Simulation summary

RPBE//rev-vdW-DF2 predicts that adsorbed Co(CO)4 splitting into adsorbed Co(CO)3 and adsorbed CO on the Si-terminated (111) facet of CoSi2, precovered with 3.6 CO nm⁻² (surface cell area 1.12 nm²) (remark: the barrier may be far too high, as the top wasn't joined to the reactant; no saddle, as the path falls straight to the products) has an activation energy along the proposed path, from the adsorbed reactant of 0.66 eV and an E_max(proposed path) − E(gas-phase reactant) of 0.44 eV.

optB88-vdW//rev-vdW-DF2 predicts that the reaction Ru(chd)(CO)3* → Ru(cyclo[CH2CHCHCHCHCH])(CO)3* + H* on Ru(10-15) precovered with 1.2 chd per nm² (1.69 nm² cell, chd: 1,3-cyclohexadiene) (remark: the same calculation in rev-vdW-DF2 missed its lab check on clean surfaces' barriers; an adsorbed state may be short-lived; no saddle, as the path falls straight to the products) has an activation energy along the proposed path, from the adsorbed reactant of 0.34 eV.

optB88-vdW//rev-vdW-DF2 gives the reaction Rh(Me-amd)(CO)2* → Rh(CO)2* + Me-amd* on Rh(111) precovered with 11.4 Al per nm² (1.57 nm² cell, Me-amd: N,N'-dimethylacetamidinate) (remark: the same calculation in rev-vdW-DF2 missed its lab check on clean surfaces' barriers; the surface itself rearranges; the layer rearranges into a higher form than its reference, and a lower one may exist; an adsorbed state may be short-lived; it may split as it lands; the layer has a lower arrangement that the search missed; the search may have missed a lower arrangement of the layer; no saddle, as the path falls straight to the products; the top lies below the separated reactants or products) an activation energy along the proposed path, from the adsorbed reactant of -0.12 eV.

rev-vdW-DF2 predicts that the reaction Si3H8* → SiH3SiH2* + SiH3* on Ni/Si-terminated NiSi(111) precovered with 1.9 Me-amd per nm² (1.54 nm² cell, Me-amd: N,N'-dimethylacetamidinate) (remark: this method missed its lab check on clean surfaces' barriers; the layer rearranges into a higher form than its reference, and a lower one may exist; an adsorbed state may be short-lived; it may split as it lands; the search may have missed a lower arrangement of the layer; the barrier may be far too high, as the top wasn't joined to the reactant; no saddle, as the path falls straight to the products) has an activation energy along the proposed path, from the adsorbed reactant of 0.51 eV.

RPBE//rev-vdW-DF2 gives the reaction Cu(iPr-amd)* → Cu* + iPr-amd* on Al-terminated θ-CuAl2(001) precovered with 0.5 iPr-amd per nm² (1.83 nm² cell, iPr-amd: N,N'-diisopropylacetamidinate) (remark: the surface itself rearranges; the barrier may be far too high, as the top wasn't joined to the reactant; no saddle, as the path falls straight to the products) an activation energy along the proposed path, from the adsorbed reactant of 0.52 eV and an E_max(proposed path) − E(gas-phase reactant) of -2.13 eV.

rev-vdW-DF2 predicts that the reaction Ni(CO)4* → Ni(CO)3* + CO* on Al-terminated NiAl(100) (remark: this method missed its lab check; it probably has a faster way to split; no saddle, as the path falls straight to the products; the top lies below the separated reactants or products) has an activation energy along the proposed path, from the adsorbed reactant of -0.01 eV and an E_max(proposed path) − E(gas-phase reactant) of -2.14 eV.

optB88-vdW//rev-vdW-DF2 gives MoO2I2(ads) → MoO2I(ads) + I(ads) on Mo(110) at an I precoverage of 5.3 nm⁻² (surface cell area 1.12 nm²) (remark: the same calculation in rev-vdW-DF2 missed its lab check on clean surfaces' barriers; the layer rearranges into a higher form than its reference, and a lower one may exist; no saddle, and the path may rise further) an activation energy along the proposed path, from the adsorbed reactant of 0.62 eV and an E_max(proposed path) − E(gas-phase reactant) of -2.54 eV.

rev-vdW-DF2 gives the dissociation of adsorbed Ir(CH2CHCH2)(CO)3 into adsorbed Ir(CH2CHCH)(CO)3 and H on NH-precovered Ir(211) (7.7 NH per nm²) (surface cell area 1.82 nm²) (remark: this method missed its lab check on clean surfaces' barriers; an adsorbed state may be short-lived; it may split as it lands; the barrier may be far too high, as the path may not begin at the reactant's lowest pose; the barrier may be far too high, as the top wasn't joined to the reactant; no saddle, as the path falls straight to the products; further bonds break past the saddle) an activation energy along the proposed path, from the adsorbed reactant of 1.10 eV.